First-principles data

| compound | space group | functional | E$_g$ (paramagnetic, frontier-band DMFT) [eV] | long-lived local moment from DMFT on the frontier bands [μB] |
|---|---|---|---|---|
| MgV2O5 | Cmcm | r²SCAN+DMFT on the frontier bands at 600 K, paramagnetic | 3.37 | 1 |